## amorphous InGaZnO₄ quenched at 270 K/ps, O atom (bonded to 1 In, 1 Ga and 1 Zn at 1.82 to 2.10 Å), pristine structure from quench run 5
DFT-r2SCAN results
remark: such values missed their lab check; a learned potential made the glass
¹⁷O quadrupolar coupling constant C_Q: 5.36 MHz
EFG asymmetry parameter η: 0.07